First-principles data

| Crystal | Symmetry | Theory | Calculated band gap [eV] |
|---|---|---|---|
| SrMg9Au2 intermetallic | I4_1/amd, No. 141 | HSE06 hybrid DFT | 0.00 |
| LuInO3 (lutetium indium oxide) | P6_3cm, No. 185 | HSE06 hybrid DFT | 3.34 |
| YSb3S6 | P2_1/m, No. 11 | G0W0 with spin-orbit coupling | 1.63 |
| K2Se3 (potassium selenide) | Cmc2_1, No. 36 | r2SCAN+rVV10 | 0.91 |